First-principles data

According to r2SCAN+rVV10, isopropoxodimethylaluminium adsorbed on a-Si<sub>3</sub>N<sub>4</sub> surface bearing 4.3 NH<sub>2</sub> groups and 4.3 NH groups per nm² (1.16 nm² cell) (remark: not checked against measurements; one patch of a glass that a learned potential made; the slab has a lower form) has a molecular adsorption energy (negative if bound) of -1.98 eV.

According to optB88-vdW//r2SCAN+rVV10, CF3C2H4SH adsorbed on clean Cu(111) surface (0.88 nm² cell) (remark: not checked against measurements) has a molecular adsorption energy (negative if bound) of -0.83 eV.

At the rev-vdW-DF2//r2SCAN+rVV10 level, (1-ethyl-1,4-cyclohexadiene)(ethylbenzene)ruthenium adsorbed on a full inhibitor layer of butanal (bound by butanal → C4H7O* + ½ H2; 5.6 per nm²), less one molecule per cell, on bare TiN(100) (1.78 nm² cell) (remark: not checked against measurements) shows a molecular adsorption energy (negative if bound) of -0.58 eV.

According to optB88-vdW//r2SCAN+rVV10, tricarbonyl(cycloheptatriene)molybdenum adsorbed on a full inhibitor layer of ethanol (bound by EtOH + OH* → C2H5O* + H2O; 5.4 per nm²) on amorphous Al2O3 with 7.2 OH per nm² (1.11 nm² cell) (remark: not checked against measurements; one patch of a glass that a learned potential made; the slab has a lower form) has a molecular adsorption energy (negative if bound) of -0.86 eV.